According to HSE06 with spin–orbit coupling, electrons in Bi2(SO4)3 (bismuth(III) sulfate) [C2/c, monoclinic] (remark: The electrons are so heavy that they may hop rather than move in bands, which the calculation assumes) has a thermopower at room temperature for a doping level of 1e+18 cm⁻³ of -704 μV K⁻¹, a thermopower at room temperature for a doping level of 1e+19 cm⁻³ of -506 μV K⁻¹, a thermopower at room temperature for a doping level of 1e+20 cm⁻³ of -307 μV K⁻¹ and a thermopower at room temperature for a doping level of 1e+21 cm⁻³ of -114 μV K⁻¹.
According to r2SCAN with spin–orbit coupling, electrons in SrS3 (strontium trisulfide) [Aea2, orthorhombic] has a thermopower at room temperature for a doping level of 1e+18 cm⁻³ of -570 μV K⁻¹, a thermopower at room temperature for a doping level of 1e+19 cm⁻³ of -375 μV K⁻¹, a thermopower at room temperature for a doping level of 1e+20 cm⁻³ of -198 μV K⁻¹ and a thermopower at room temperature for a doping level of 1e+21 cm⁻³ of -68 μV K⁻¹.
At the HSE06 with spin–orbit coupling level, holes in strontium indium fluoride Sr2InF7 [P21/c, monoclinic] (remark: The holes are so heavy that they may hop rather than move in bands, which the calculation assumes) shows a thermopower at room temperature for a doping level of 1e+18 cm⁻³ of 823 μV K⁻¹, a thermopower at room temperature for a doping level of 1e+19 cm⁻³ of 624 μV K⁻¹, a thermopower at room temperature for a doping level of 1e+20 cm⁻³ of 426 μV K⁻¹ and a thermopower at room temperature for a doping level of 1e+21 cm⁻³ of 229 μV K⁻¹.
According to r2SCAN with spin–orbit coupling, electrons in YTe2 [P4/nmm] (remark: The undoped crystal's own electrons and holes change the coefficient by 10 μV/K or more up to 10²¹ per cm³ at 300 K, up to 10²¹ at 600 K and up to 10²¹ at 900 K, and the second set's often at heavier doping and lower temperature too. Those values, of which some even have their sign reversed, hang on the overlap, and on giving electrons and holes the same relaxation time. r2SCAN can close a real gap) has a thermopower at room temperature for a doping level of 1e+18 cm⁻³ of 1 μV K⁻¹, a thermopower at room temperature for a doping level of 1e+19 cm⁻³ of 1 μV K⁻¹, a thermopower at room temperature for a doping level of 1e+20 cm⁻³ of 1 μV K⁻¹ and a thermopower at room temperature for a doping level of 1e+21 cm⁻³ of 1 μV K⁻¹.
At the HSE06 with spin–orbit coupling level, holes in Fe2P-type Pt2Ge shows a thermopower at room temperature for a doping level of 1e+18 cm⁻³ of 2 μV K⁻¹, a thermopower at room temperature for a doping level of 1e+19 cm⁻³ of 2 μV K⁻¹, a thermopower at room temperature for a doping level of 1e+20 cm⁻³ of 2 μV K⁻¹ and a thermopower at room temperature for a doping level of 1e+21 cm⁻³ of 2 μV K⁻¹.
At the r2SCAN with spin–orbit coupling level, electrons in double perovskite strontium aluminum niobate shows a thermopower at room temperature for a doping level of 1e+18 cm⁻³ of -626 μV K⁻¹, a thermopower at room temperature for a doping level of 1e+19 cm⁻³ of -429 μV K⁻¹, a thermopower at room temperature for a doping level of 1e+20 cm⁻³ of -242 μV K⁻¹ and a thermopower at room temperature for a doping level of 1e+21 cm⁻³ of -105 μV K⁻¹.
At the HSE06 with spin–orbit coupling level, electrons in olivine-type CaYGaO4 [Pnma] shows a thermopower at room temperature for a doping level of 1e+18 cm⁻³ of -388 μV K⁻¹, a thermopower at room temperature for a doping level of 1e+19 cm⁻³ of -199 μV K⁻¹ and a thermopower at room temperature for a doping level of 1e+20 cm⁻³ of -62 μV K⁻¹.
According to HSE06 with spin–orbit coupling, electrons in tungsten molybdenum oxide WMoO6 [Amm2, orthorhombic] has a thermopower at room temperature for a doping level of 1e+18 cm⁻³ of -503 μV K⁻¹, a thermopower at room temperature for a doping level of 1e+19 cm⁻³ of -317 μV K⁻¹, a thermopower at room temperature for a doping level of 1e+20 cm⁻³ of -181 μV K⁻¹ and a thermopower at room temperature for a doping level of 1e+21 cm⁻³ of -49 μV K⁻¹.
At the HSE06 with spin–orbit coupling level, electrons in Ag2ZnSnTe4 [I-4] shows a thermopower at room temperature for a doping level of 1e+18 cm⁻³ of -211 μV K⁻¹, a thermopower at room temperature for a doping level of 1e+19 cm⁻³ of -120 μV K⁻¹ and a thermopower at room temperature for a doping level of 1e+20 cm⁻³ of -64 μV K⁻¹.
At the r2SCAN with spin–orbit coupling level, holes in BaZrV2O8 [P-3m1] shows a thermopower at room temperature for a doping level of 1e+18 cm⁻³ of 634 μV K⁻¹, a thermopower at room temperature for a doping level of 1e+19 cm⁻³ of 436 μV K⁻¹, a thermopower at room temperature for a doping level of 1e+20 cm⁻³ of 239 μV K⁻¹ and a thermopower at room temperature for a doping level of 1e+21 cm⁻³ of 87 μV K⁻¹.
At the HSE06 with spin–orbit coupling level, electrons in Cs2TeO3 (cesium tellurite) [P321, trigonal] shows a thermopower at room temperature for a doping level of 1e+18 cm⁻³ of -605 μV K⁻¹, a thermopower at room temperature for a doping level of 1e+19 cm⁻³ of -408 μV K⁻¹, a thermopower at room temperature for a doping level of 1e+20 cm⁻³ of -220 μV K⁻¹ and a thermopower at room temperature for a doping level of 1e+21 cm⁻³ of -83 μV K⁻¹.
At the r2SCAN with spin–orbit coupling level, holes in BGO (bismuth germanate) shows a thermopower at room temperature for a doping level of 1e+18 cm⁻³ of 662 μV K⁻¹, a thermopower at room temperature for a doping level of 1e+19 cm⁻³ of 464 μV K⁻¹, a thermopower at room temperature for a doping level of 1e+20 cm⁻³ of 270 μV K⁻¹ and a thermopower at room temperature for a doping level of 1e+21 cm⁻³ of 99 μV K⁻¹.
According to HSE06 with spin–orbit coupling, electrons in Ca2BN2F [Pnma] has a thermopower at room temperature for a doping level of 1e+18 cm⁻³ of -405 μV K⁻¹, a thermopower at room temperature for a doping level of 1e+19 cm⁻³ of -216 μV K⁻¹, a thermopower at room temperature for a doping level of 1e+20 cm⁻³ of -96 μV K⁻¹ and a thermopower at room temperature for a doping level of 1e+21 cm⁻³ of -47 μV K⁻¹.
At the HSE06 with spin–orbit coupling level, holes in Zr2TeS3 [C2/m, monoclinic] shows a thermopower at room temperature for a doping level of 1e+18 cm⁻³ of 444 μV K⁻¹, a thermopower at room temperature for a doping level of 1e+19 cm⁻³ of 252 μV K⁻¹ and a thermopower at room temperature for a doping level of 1e+20 cm⁻³ of 87 μV K⁻¹.
At the HSE06 with spin–orbit coupling level, holes in In2BP3O12 [P63/m, hexagonal] (remark: The holes are so heavy that they may hop rather than move in bands, which the calculation assumes) shows a thermopower at room temperature for a doping level of 1e+18 cm⁻³ of 756 μV K⁻¹, a thermopower at room temperature for a doping level of 1e+19 cm⁻³ of 558 μV K⁻¹, a thermopower at room temperature for a doping level of 1e+20 cm⁻³ of 360 μV K⁻¹ and a thermopower at room temperature for a doping level of 1e+21 cm⁻³ of 169 μV K⁻¹.
At the HSE06 with spin–orbit coupling level, holes in Li2BeSiO4 (lithium beryllium silicate) [C2221, orthorhombic] shows a thermopower at room temperature for a doping level of 1e+18 cm⁻³ of 611 μV K⁻¹, a thermopower at room temperature for a doping level of 1e+19 cm⁻³ of 414 μV K⁻¹, a thermopower at room temperature for a doping level of 1e+20 cm⁻³ of 226 μV K⁻¹ and a thermopower at room temperature for a doping level of 1e+21 cm⁻³ of 111 μV K⁻¹.